{"formula": "4H-CSi", "sg": "P6₃mc, No. 186", "case": "interstitial oxygen (Oᵢ), 4H polytype, charge +1, spin 1/2, about Cs symmetry, nucleus: C with 1 O at 1.39 Å and 2 Si at 1.81 Å, with the most spin", "xc": "HSE06", "carbon-13 contact hyperfine coupling [MHz]": 74.5, "anisotropic ¹³C HFC A_aniso (A∥ = A_iso + 2A_aniso) [MHz]": 70.0, "spin-up minus spin-down electron count in the atom's Voronoi cell [electrons]": 0.702, "s contribution to the site's PAW-sphere spin magnetisation [electrons]": 0.023, "p-orbital spin population in the atom's PAW sphere [electrons]": 0.374}